{"formula": "gas-phase fragmentation [InHF₂]⁺ (rearranged structure) → H⁺ + InF₂", "xc": "ωB97M-V//ωB97X-D3(BJ)", "remark": "not checked against measurements", "0 K dissociation energy [eV]": 7.47}
{"formula": "the gas-phase dissociation Rh(C5Me5)(CO)2⁺ → Rh(C5Me5)(CO)⁺ + CO", "xc": "ωB97M-V//ωB97X-D3(BJ)", "remark": "not checked against measurements", "0 K dissociation energy [eV]": 1.54}
{"formula": "gas-phase dissociation MoO2MeCl⁻ → MoO2Cl⁻ + CH3", "xc": "ωB97M-V//ωB97X-D3(BJ)", "remark": "not checked against measurements; a ground state's spin is unsure", "0 K dissociation energy [eV]": 2.64}
{"formula": "the gas-phase dissociation InMe(SH)⁺ → InMe⁺ + SH", "xc": "ωB97M-V//ωB97X-D3(BJ)", "remark": "not checked against measurements", "0 K dissociation energy [eV]": 2.72}